Task: estimate the DFT (r2SCAN) result for C on N's site next to interstitial H in β-Si3N4 in P63/m (charge 0, on the N site with 3 Si at 1.73 to 1.74 Å) (remark: such values missed their lab check).
Answer: N 1s binding-energy shift from the defect-free crystal in the initial-state approximation (average of 2 atoms 2.6 Å from the defect center) -0.09 eV, N 1s binding-energy shift from the defect-free crystal in the initial-state approximation (average of 2 atoms 2.7 Å from the defect center) -0.09 eV, N 1s binding-energy shift from the defect-free crystal in the initial-state approximation (average of 2 atoms 3.0 Å from the defect center) -0.05 eV, N 1s binding-energy shift from the defect-free crystal in the initial-state approximation (average of 3 atoms 3.3 Å from the defect center) 0.02 eV, N 1s initial-state CLS (binding-energy scale, perfect-crystal reference) of one atom at a distance of 3.5 Å from the defect centre 0.08 eV and N 1s binding-energy shift from the defect-free crystal in the initial-state approximation (average of 2 atoms 3.9 Å from the defect center) 0.09 eV